formula & space group & system & method & remark & result \\
\hline
monoclinic Al1 O6 Sc3 & Cm, monoclinic & - & revPBE & doubtful: it includes the strain energy of another functional's geometry & E_form -3.12 eV atom⁻¹ \\
orthorhombic ordered Si0.5Sn0.5 & Pmma, orthorhombic & - & GGA-PBEsol & - & average volume per atom 26.6 Å^3/atom \\
orthorhombic B3 N4 Sb1 & Imm2, orthorhombic & at 3 gigapascals & rVV10 & - & mass density 3.501 g/cm3; ⟨dNN⟩ 1.482 Å; avg. NN distance at the Sb site (3 neighbors) 2.252 Å \\
orthorhombic Al1 In3 P3 Sb1 & Amm2, orthorhombic & - & LDA & - & electronic DOS in a window of about ±0.2 eV centered on the Fermi energy 0.444 states/eV per atom \\
trigonal Hg1 S1 Te2 Zn2 & P3m1, trigonal & - & GGA-PBE & without LO-TO splitting & highest optical phonon frequency at Γ 250 cm^-1 \\
orthorhombic Cd1 Ge4 O10 Zn1 & Amm2, orthorhombic & - & LDA & doubtful: it relaxed to a cell whose proportions differ from the given one's by over 8% & average volume per atom 10.9 Å^3/atom \\
ScInO3 & R3c & - & PW91 & - & ΘD (elastic) 502.9 K \\
monoclinic Ga6 N8 Si1 Zn1 & Pm, monoclinic & - & HSE & - & computed lowest direct bandgap 3.075 eV \\